ZnAl2GeSb4 (I-42m), temperature: 600, bands: hse06, carriers: electrons, doping: 19 by AMSET without the carriers' screening of phonons (r2SCAN's bands fitted to HSE06's, with spin-orbit coupling) => fraction of electron scattering due to polar phonons in the pure crystal at 600 K 82 %, polar optical phonon scattering rate of electrons in the pure crystal at 600 K 8.7 per ps, Seebeck coefficient calculated with AMSET at 600 K and an electron concentration of 10¹⁹ cm⁻³ -263 uV/K